At the r²SCAN level, Sc4RhGa12 (space group Im-3m) shows a shear modulus of 54.0 GPa, a Young's modulus of 137 GPa, a Poisson ratio of 0.26, a density of 6.47 g/cm³, a hydrostatic bulk modulus of 96.6 GPa and a universal anisotropy index of 0.02.
According to r²SCAN, orthorhombic TiAu₃ (space group Pmmn, No. 59) has a shear modulus of 52.5 GPa, a Young's modulus of 142 GPa, a Poisson ratio of 0.35, a density of 15.7 g/cm³, a hydrostatic bulk modulus of 160 GPa and a universal anisotropy index of 0.33.
According to r²SCAN, hexagonal Mg₃NiPt₂In₃ (space group P6̄2m, No. 189) has a shear modulus of 36.1 GPa, a Young's modulus of 96.1 GPa, a Poisson ratio of 0.33, a density of 8.91 g/cm³, a hydrostatic bulk modulus of 88.1 GPa and a universal anisotropy index of 1.2.
When Na2SiO3(H2O)6 (phase not stated) is measured, the density is 1.807 g/cm³. According to r²SCAN+rVV10, Na2SiO2(OH)2·5H2O (space group P21) has a shear modulus of 17.3 GPa, a Young's modulus of 45.0 GPa, a Poisson ratio of 0.30, a density of 1.92 g/cm³, a hydrostatic bulk modulus of 37.8 GPa and a universal anisotropy index of 0.10.
At the r²SCAN level, tetragonal ScCu₅Sn₂ (space group P4/mmm, No. 123) shows a shear modulus of 35.2 GPa, a Young's modulus of 95.6 GPa, a Poisson ratio of 0.36, a density of 8.13 g/cm³, a hydrostatic bulk modulus of 113 GPa and a universal anisotropy index of 2.3.
According to r²SCAN, tetragonal HfZrMnRh (space group P4mm, No. 99) has a shear modulus of 77.9 GPa, a Young's modulus of 204 GPa, a Poisson ratio of 0.31, a density of 10.7 g/cm³, a hydrostatic bulk modulus of 178 GPa and a universal anisotropy index of 0.30.
According to r²SCAN+rVV10, rhombohedral aluminum monotelluride (space group R3m, No. 160) has a shear modulus of 16.0 GPa, a Young's modulus of 39.7 GPa, a Poisson ratio of 0.24, a density of 4.10 g/cm³, a hydrostatic bulk modulus of 21.6 GPa and a universal anisotropy index of 2.3.
According to r²SCAN, tetragonal La₂MgPt₃Si₄ (space group P4̄m2, No. 115) has a shear modulus of 64.1 GPa, a Young's modulus of 165 GPa, a Poisson ratio of 0.29, a density of 8.82 g/cm³, a hydrostatic bulk modulus of 130 GPa and a universal anisotropy index of 0.20.
According to r²SCAN+rVV10, monoclinic La₄N₂Te₃ (space group C2/m, No. 12) has a shear modulus of 24.7 GPa, a Young's modulus of 63.3 GPa, a Poisson ratio of 0.28, a density of 6.21 g/cm³, a hydrostatic bulk modulus of 47.2 GPa and a universal anisotropy index of 0.34.
Experimentally, GdF3 (Pnma) has a density of 7.047 g/cm³ (orthorhombic YF3 type, X-ray density, X-ray diffraction). According to r²SCAN, GdF3 (space group Pnma) has a shear modulus of 54.7 GPa, a Young's modulus of 143 GPa, a Poisson ratio of 0.31, a density of 7.08 g/cm³, a hydrostatic bulk modulus of 123 GPa and a universal anisotropy index of 0.42.
According to r²SCAN, tetragonal La₂MgIn₉ (space group P4/mmm, No. 123) has a shear modulus of 23.8 GPa, a Young's modulus of 61.8 GPa, a Poisson ratio of 0.30, a density of 7.07 g/cm³, a hydrostatic bulk modulus of 51.5 GPa and a universal anisotropy index of 0.65.
According to r²SCAN+U, monoclinic nickel metavanadate (space group C2/m, No. 12) has a shear modulus of 40.1 GPa, a Young's modulus of 99.6 GPa, a Poisson ratio of 0.24, a density of 4.29 g/cm³, a hydrostatic bulk modulus of 32.6 GPa and a universal anisotropy index of 5.2.
At the r²SCAN+rVV10 level, monoclinic Cs₂KPaS₄ (space group P2/m, No. 10) shows a shear modulus of 17.9 GPa, a Young's modulus of 45.2 GPa, a Poisson ratio of 0.26, a density of 4.32 g/cm³, a hydrostatic bulk modulus of 31.3 GPa and a universal anisotropy index of 0.65.
At the r²SCAN level, Y3IrSn3 (space group C2/m) shows a shear modulus of 40.9 GPa, a Young's modulus of 106 GPa, a Poisson ratio of 0.29, a density of 7.73 g/cm³, a hydrostatic bulk modulus of 84.7 GPa and a universal anisotropy index of 0.39.
According to r²SCAN, rhombohedral MnCo₂Al₄ (space group R3̄m, No. 166) has a shear modulus of 91.3 GPa, a Young's modulus of 226 GPa, a Poisson ratio of 0.24, a density of 5.03 g/cm³, a hydrostatic bulk modulus of 144 GPa and a universal anisotropy index of 0.14.
According to r²SCAN, tetragonal Ba₃Ag (space group P4/mmm, No. 123) has a shear modulus of 7.9 GPa, a Young's modulus of 19.9 GPa, a Poisson ratio of 0.25, a density of 4.39 g/cm³, a hydrostatic bulk modulus of 13.4 GPa and a universal anisotropy index of 0.61.
According to r²SCAN, monoclinic Sc₆BiAs₂Se₃ (space group C2/m, No. 12) has a shear modulus of 51.6 GPa, a Young's modulus of 128 GPa, a Poisson ratio of 0.24, a density of 5.55 g/cm³, a hydrostatic bulk modulus of 80.3 GPa and a universal anisotropy index of 0.41.
According to r²SCAN, monoclinic La₂Rh₂Sn₃ (space group C2/m, No. 12) has a shear modulus of 31.5 GPa, a Young's modulus of 84.6 GPa, a Poisson ratio of 0.34, a density of 8.48 g/cm³, a hydrostatic bulk modulus of 89.1 GPa and a universal anisotropy index of 0.97.
At the r²SCAN level, orthorhombic CuPdSbSe₃ (space group P2₁2₁2₁, No. 19) shows a shear modulus of 18.3 GPa, a Young's modulus of 47.8 GPa, a Poisson ratio of 0.30, a density of 6.38 g/cm³, a hydrostatic bulk modulus of 38.5 GPa and a universal anisotropy index of 0.75.
According to r²SCAN, orthorhombic Y₂MnGe₃ (space group Pmm2, No. 25) has a shear modulus of 42.8 GPa, a Young's modulus of 109 GPa, a Poisson ratio of 0.27, a density of 5.97 g/cm³, a hydrostatic bulk modulus of 77.5 GPa and a universal anisotropy index of 0.27.
According to r²SCAN, monoclinic Sr₂Mg(BO₃)₂ (space group C2/m, No. 12) has a shear modulus of 55.5 GPa, a Young's modulus of 142 GPa, a Poisson ratio of 0.28, a density of 4.23 g/cm³, a hydrostatic bulk modulus of 102 GPa and a universal anisotropy index of 2.2.
According to r²SCAN, GaAl5 (space group Cmmm) has a shear modulus of 30.1 GPa, a Young's modulus of 81.0 GPa, a Poisson ratio of 0.34, a density of 3.53 g/cm³, a hydrostatic bulk modulus of 86.9 GPa and a universal anisotropy index of 0.10.
At the r²SCAN level, V4Mo3Pd (space group P4/mmm) shows a shear modulus of 77.0 GPa, a Young's modulus of 208 GPa, a Poisson ratio of 0.35, a density of 8.72 g/cm³, a hydrostatic bulk modulus of 231 GPa and a universal anisotropy index of 0.71.
According to r²SCAN, Cs2Sb4O11 (space group C2/m) has a shear modulus of 45.5 GPa, a Young's modulus of 117 GPa, a Poisson ratio of 0.28, a density of 5.59 g/cm³, a hydrostatic bulk modulus of 86.5 GPa and a universal anisotropy index of 0.51.
At the r²SCAN+rVV10 level, monoclinic Sr₃Au₂Bi₂ (space group C2/m, No. 12) shows a shear modulus of 20.5 GPa, a Young's modulus of 52.9 GPa, a Poisson ratio of 0.29, a density of 8.21 g/cm³, a hydrostatic bulk modulus of 41.3 GPa and a universal anisotropy index of 0.47.
According to r²SCAN, rhombohedral Ba₄PtO₆ (space group R3̄c, No. 167) has a shear modulus of 39.1 GPa, a Young's modulus of 102 GPa, a Poisson ratio of 0.30, a density of 7.25 g/cm³, a hydrostatic bulk modulus of 85.7 GPa and a universal anisotropy index of 0.16.
At the r²SCAN level, cubic VWMoCr (space group F4̄3m, No. 216) shows a shear modulus of 102 GPa, a Young's modulus of 259 GPa, a Poisson ratio of 0.27, a density of 11.2 g/cm³, a hydrostatic bulk modulus of 186 GPa and a universal anisotropy index of 0.41.
According to r²SCAN, monoclinic Ca₃Ge₂As₄ (space group P2₁/c, No. 14) has a shear modulus of 36.1 GPa, a Young's modulus of 87.8 GPa, a Poisson ratio of 0.21, a density of 4.24 g/cm³, a hydrostatic bulk modulus of 51.0 GPa and a universal anisotropy index of 0.27.
According to r²SCAN+rVV10, trigonal Nb₂TeSe₃ (space group P3m1, No. 156) has a shear modulus of 24.7 GPa, a Young's modulus of 61.8 GPa, a Poisson ratio of 0.25, a density of 6.44 g/cm³, a hydrostatic bulk modulus of 32.9 GPa and a universal anisotropy index of 3.3.
According to r²SCAN+U, monoclinic ZrVO₄ (space group P2₁/c, No. 14) has a shear modulus of 106 GPa, a Young's modulus of 276 GPa, a Poisson ratio of 0.30, a density of 5.05 g/cm³, a hydrostatic bulk modulus of 223 GPa and a universal anisotropy index of 1.2.
According to r²SCAN, Sc2TiO5 (space group Cmcm) has a shear modulus of 69.6 GPa, a Young's modulus of 185 GPa, a Poisson ratio of 0.33, a density of 3.62 g/cm³, a hydrostatic bulk modulus of 176 GPa and a universal anisotropy index of 1.0.
According to r²SCAN+rVV10, rhombohedral Y₈CN₃ (space group R3̄m, No. 166) has a shear modulus of 27.8 GPa, a Young's modulus of 74.5 GPa, a Poisson ratio of 0.34, a density of 4.95 g/cm³, a hydrostatic bulk modulus of 77.3 GPa and a universal anisotropy index of 14.